| compound | symmetry | case | theory | result |
|---|---|---|---|---|
| CuInSe2 | R3m | -2.25% biaxial strain in the (10-10) plane | r2SCAN+D3(BJ) | mean density of states in a window of roughly ±0.2 eV centred on E_F 0.096 states/eV per atom |
| MoAlN | P4/nmm | using the NbAlN cell parameters | optB86b-vdW | mean density of states in a window of roughly ±0.2 eV centred on E_F 0.553 states/eV per atom |
| LaTi2SbO6 | Cm | - | PBEsol | mean density of states in a window of roughly ±0.2 eV centred on E_F 0.130 states/eV per atom |
| PtAl3 | R-3m | using the NiAl3 cell parameters | LAK | mean density of states in a window of roughly ±0.2 eV centred on E_F 0.278 states/eV per atom; Fermi velocity averaged over the Fermi surface 8.090 10⁵ m/s |
| alpha′-Ag3In | Pm-3m | - | PBE | mean density of states in a window of roughly ±0.2 eV centred on E_F 0.307 states/eV per atom; Fermi velocity averaged over the Fermi surface 12.15 10⁵ m/s |
| MnRhNiGe | F-43m | - | PBEsol | mean density of states in a window of roughly ±0.2 eV centred on E_F 0.788 states/eV per atom; Fermi velocity averaged over the Fermi surface 3.551 10⁵ m/s; spin polarization P close to the Fermi level -32.67 %; maximum local spin moment 3.404 Bohr magnetons |
| HfVSi2 | Pmmm | - | PBE | mean density of states in a window of roughly ±0.2 eV centred on E_F 0.708 states/eV per atom |
| La3CoBr3 | Pm-3m | - | WC | mean density of states in a window of roughly ±0.2 eV centred on E_F 1.131 states/eV per atom |
| Ti2P2As3I3 | Cm | +3% uniaxial strain along [010] | PBE+D3(BJ) | mean density of states in a window of roughly ±0.2 eV centred on E_F 0.497 states/eV per atom; E_strain 3.796 meV/atom; uniaxial stress (tension positive) 1.503 GPa |
| PdAuSn2 | P-3m1 | uniaxial ε_[0001] = +2%, ε_⊥ = 0 | PBEsol | mean density of states in a window of roughly ±0.2 eV centred on E_F 0.338 states/eV per atom; Fermi velocity averaged over the Fermi surface 9.811 10⁵ m/s; E_strain 3.910 meV/atom; uniaxial stress (tension positive) 3.109 GPa |
| alpha-tungsten disilicide | - | - | PBE+SOC | mean density of states in a window of roughly ±0.2 eV centred on E_F 0.090 states/eV per atom |
| ZnSiS3 | - | isolated sheet | LDA | mean density of states in a window of roughly ±0.2 eV centred on E_F 0.222 states/eV per atom |